DFT results

SiO2(101) (α-cristobalite, 4.9 single silanols/nm²), band of the O-H stretch of weakly hydrogen-bonded OH bonded to Si (the lower in wavenumber of 2 such; one mode per cell) at the reacting site before the step O-H* + Ir(EtCp)(cod) → O-Ir(cod)* + EtCpH (cod = 1,5-cyclooctadiene), 1.6 nm² cell by DFT-PBEsol (remark: such values missed their lab check in r2SCAN+rVV10) => harmonic wavenumber 3493 cm-1